ScTe in P4/nmm, spin-orbit: if heavy | derived from Eliashberg theory (on r²SCAN's linear response, with PBEsol's spin-orbit correction) | thermodynamic critical field Hc at 0 K 31 mT
GaGeN4P in R3, (14-50) face | r²SCAN (remark: may be polar) | surface energy γ 2.22 J/m2
BeSe4Zn3 in I-42m | Meep, on r²SCAN+rVV10 with the gap of HSE06 | metalens zone efficiency at 532 nm 66 %
BP in R3m | r²SCAN+rVV10 | net magnetization 0.00 μB per atom
GaSi2Se in P-3m1 | r²SCAN+rVV10 | crystallographic density Dx 3.79 g/cm³ | decomposition energy (negative if stable) 4 meV/atom | atomization energy per atom 4.18 eV/atom
SbScTe3 in Fddd | r²SCAN+rVV10 | E_form -0.76 eV/atom
Bi2Ge4Se7 in R-3m | r²SCAN+D4 | net magnetization 0.00 μB per atom
Li2MgThS4 in I-42m | r²SCAN | crystallographic density Dx 4.19 g/cm³ | decomposition energy (negative if stable) 132 meV/atom | atomization energy per atom 4.55 eV/atom